First-principles data

Ti2NbBi [P42/mmc] by DFT (LDA) -> D_calc 9.30 g cm⁻³, energy above the convex hull of competing phases 72 meV atom⁻¹, DOS at the Fermi level 1.72 per eV per atom
Hf2Ta2C3 [C2/m] by DFT-r2SCAN -> incompressibility 231 GPa
YSc2S3 [P-3m1] by DFT-r2SCAN -> relative spread of the superconducting gap over the Fermi surface (r2SCAN, with any SOC correction) 52 %, r2SCAN London penetration depth λL in the clean limit, including any SOC correction 43 nm, coherence length ξ of the defect-free superconductor from r2SCAN, with any correction for spin-orbit interaction 76 nm, r2SCAN λ⟨ω²⟩ with spin-orbit correction where applied 292 meV², α²F-weighted log-average phonon energy from r2SCAN, including any correction for SOC 15.6 meV
Na2O [Fm-3m] by HSEsol -> E_form -1.23 eV atom⁻¹; vs measured: formation enthalpy -414.22 kJ/mol (298.15 K)
K2Pd2Sn [Immm] by r2SCAN+rVV10 -> magnetic moment 0.00 μ_B/atom
pyrite-type GeN2 [Pa-3] by Boltzmann equation in r2SCAN -> wave-like tunneling fraction of the lattice thermal conductivity at 300 K from the Boltzmann transport equation with r2SCAN 0.36 %, highest-to-lowest directional ratio of lattice thermal conductivity κl at 300 K obtained by solving the BTE with r2SCAN force constants 1.00, lattice thermal conductivity along the least conductive direction at 300 K (r2SCAN) 77.0 W/m·K, mean relative spectral width of the phonon modes at 300 K from Boltzmann transport theory at the r²SCAN level 0.49 %, orientation-averaged phonon thermal conductivity at 300 K from r²SCAN Boltzmann transport calculations 77.24 W/m·K
wurtzite BeO [P63mc] by DFT-r2SCAN -> D_calc 3.02 g cm⁻³, energy above the convex hull of competing phases -2959 meV atom⁻¹, cohesive energy per atom 6.28 eV atom⁻¹; vs measured: density 3.03 g/cm³ (293 K), cohesive energy 283 kcal/mol (four-coordinate structure)
PrZnSbO [P4/nmm] by DD-r2SCANH (remark: 4f levels left out) -> offset of the lowest direct gap above the band gap computed with DD-r²SCANH 0.00 eV